Simulation summary

According to r2SCAN on r2SCAN+rVV10 geometries, a slab model of the tetragonal HfO2 (001) surface (P42/nmc, free-standing, 6 cation layers) (indexed on a 3.6 × 3.6 × 5.2 Å cell, with 4 H2O taken up on each face per 25 Å² cell) (remark: the same calculation in r2SCAN+rVV10 missed its lab check; the film left that phase as it relaxed, and what it became depends on the search) has an average adsorption energy E_ads per H2O molecule, referenced to the clean slab (negative if favourable) of -1.110 eV. According to r2SCAN+rVV10, a slab model of the tetragonal Hf0.5Zr0.5O2 (100) surface (P42/nmc, free-standing, 8 cation layers) (indexed on a 3.6 × 3.6 × 5.2 Å cell, Hf and Zr in alternate planes, with 3 H2O taken up on each face per 37 Å² cell) (remark: this method missed its lab check; it may have no barrier to the lower form; rough, as the bare film leaves this phase; only metastable) has an average adsorption energy E_ads per H2O molecule, referenced to the clean slab (negative if favourable) of -1.363 eV. At the HSE06 on r2SCAN+rVV10 geometries level, a Pca2_1 ZrO2 (001) slab in vacuum (3 cation layers) (polar axis c, with 1 × (F⁻ added on the positive face and O replaced by F on the negative face) per 27 Å² cell) (remark: not checked against measurements; rough, as the bare film leaves this phase) shows a ΔE_rxn per surface charge pair for bare slab + HF → modified slab + H2O of -1.098 eV.